DFT results

Sr2CoNbO6 in Fm-3m
functional: r2SCAN+U
heat of formation: -2.80 eV/atom

Nb6FeRu in No. 139
functional: r2SCAN
ρ × λ (worst axis): 16.4 ×10⁻¹⁶ Ω m²

LiSbTeO6 in No. 163
functional: r2SCAN
K0: 73 GPa

Rb2KRhH6 in No. 225
functional: r2SCAN
r²SCAN bandgap excluding SOC: 3.28 eV